DFT results

According to r²SCAN+rVV10, Mg2SeBr2 (space group R-3m) has a density of 3.97 g/cm³, an energy above competing phases of 2 meV/atom and a cohesive energy of 3.47 eV/atom. At the r²SCAN+rVV10 level, Al2NbVTe6 (space group P-1) shows a volume of 29.8 Å³/atom. According to DFT-r2SCAN, WFe6Si (tungsten iron silicide) (space group P4/mmm) has a largest atomic moment of 2.78 μB, a magnetisation of 1.43 T, a size of the spin polarisation at Fermi level of 24 % and a lead of parallel spins over the best other order of 91 meV per magnetic atom. According to DFT-r2SCAN, AgHg6InSi4O4F24 (space group C2) has a density of 7.01 g/cm³, an energy above competing phases of 58 meV/atom and a cohesive energy of 3.81 eV/atom. According to DFT-r2SCAN, BaLa5Ir3 intermetallic (space group P-6m2) has a volume of 35.9 Å³/atom. According to DFT-r2SCAN, the (001) surface of MnPd (space group P21/c) has a work function of 4.13 eV. At the rev-vdW-DF2 level, C14H6N6Se (space group P-1) shows a density of 1.95 g/cm³ and an energy above competing phases of 270 meV/atom. At the PBEsol+DMFT at 600 K with a fixed double counting, paramagnetic level, TaNb4Fe4P4 (space group I4/m) (double counting: fixed, bands: pbesol, kelvin: 600) shows a paramagnet's gap by DMFT of 0.0 eV, a mass enhancement by DMFT of 1.65, an electronic heat capacity coefficient γ by DMFT, per formula unit of 55.0 mJ/(mol K²), a paramagnet's largest lasting local moment along one axis by DMFT of 0.66 μB and a largest instantaneous local moment along one axis by DMFT of 1.87 μB. At the DFT-r2SCAN level, Mn5Fe2S8 (manganese iron sulfide) (space group Cm) shows a gain of a non-collinear order over the lowest collinear one of 2.3 meV per magnetic atom, a gain of a non-collinear order with the crystal held of 1.5 meV per magnetic atom, a gain of a non-coplanar order over the lowest flat or collinear one of 0.0 meV per magnetic atom, a gain of the lowest order found, collinear or not, over the try's own of 2.3 meV per magnetic atom, an angle between the nearest spins that lie on no one line of 163 ° and a net moment per magnetic atom with spins free to turn of 1.53 μB. According to r²SCAN+rVV10, the (110) surface of LiMgPdSn-type FeCoRuSi has a surface energy of 2.62 J/m2. According to DFT-r2SCAN, Mn5Ge3C (space group P63/mcm) has a formation energy of -0.08 eV/atom. At the r²SCAN+rVV10 level, Cu2NiWS5 (space group P21/m) shows a density of 5.99 g/cm³, an energy above competing phases of 48 meV/atom, a cohesive energy of 4.61 eV/atom and a states at Fermi level of 0.22 per eV per atom.